Computed values

Q: What does r²SCAN give for TmRhGe (Pnma, No. 62)?
A: The states at the Fermi level per eV per atom of its element (Tm 5d) is 0.38, the states at the Fermi level per eV per atom of its element (Rh 4d) is 0.34, the states at the Fermi level per eV per atom of its element (Ge 4s) is 0.023 and the states at the Fermi level per eV per atom of its element (Ge 4p) is 0.27.

Task: estimate the r²SCAN result for Nb12Zn3Al (Pmmm, No. 47).
Answer: states at the Fermi level per eV per atom of its element (Nb 4d) 1.17, states at the Fermi level per eV per atom of its element (Zn 3d) 0.038 and states at the Fermi level per eV per atom of its element (Al 3p) 0.28

Q: What does r²SCAN give for Sc2Zn6Sn3 (P-62m, No. 189)?
A: The states at the Fermi level per eV per atom of its element (Sc 3d) is 0.56, the states at the Fermi level per eV per atom of its element (Zn 3d) is 0.005, the states at the Fermi level per eV per atom of its element (Sn 5s) is 0.012 and the states at the Fermi level per eV per atom of its element (Sn 5p) is 0.16.

Task: estimate the r²SCAN result for TiTa3Se6 (P6322).
Answer: states at the Fermi level per eV per atom of its element (Ti 3d) 0.99, states at the Fermi level per eV per atom of its element (Ta 5d) 0.12 and states at the Fermi level per eV per atom of its element (Se 4p) 0.018

Q: What does r²SCAN give for ScNi2P2 (P4/nmm, No. 129)?
A: The states at the Fermi level per eV per atom of its element (Sc 3d) is 0.43, the states at the Fermi level per eV per atom of its element (Ni 3d) is 0.36 and the states at the Fermi level per eV per atom of its element (P 3p) is 0.19.

Q: What does r2SCAN+rVV10 give for Cs3Ga2S4 (C2/c, No. 15)?
A: The states at the Fermi level per eV per atom of its element (Ga 4s) is 0.30, the states at the Fermi level per eV per atom of its element (Ga 4p) is 0.087 and the states at the Fermi level per eV per atom of its element (S 3p) is 0.14.

Task: estimate the r²SCAN result for CaRu4Sn6 (I-42m).
Answer: states at the Fermi level per eV per atom of its element (Ca 3d) 0.33, states at the Fermi level per eV per atom of its element (Ru 4d) 0.87, states at the Fermi level per eV per atom of its element (Sn 5s) 0.029 and states at the Fermi level per eV per atom of its element (Sn 5p) 0.31

Task: estimate the r²SCAN result for Ca5Zn4 (P2_1/c, No. 14).
Answer: states at the Fermi level per eV per atom of its element (Ca 3d) 0.79 and states at the Fermi level per eV per atom of its element (Zn 3d) 0.005